First-principles data

When Sc2I3 (space group C2/m, no. 12) is calculated with r2SCAN+rVV10, the enthalpy of formation is -1.18 eV atom⁻¹.